Crystal	Space group	Case	Theory	Remark	Vertical emission energy for radiative electron capture at charge state 0 [eV]	Vertical absorption energy for exciting a valence band electron to the defect at charge 0 [eV]
rhombohedral LaAlO3	R-3c	Mg on Al's site, net spin 1 μB at charge 0 and 0 μB at charge -1	DD-r²SCAN	such values missed their lab check	4.15	2.10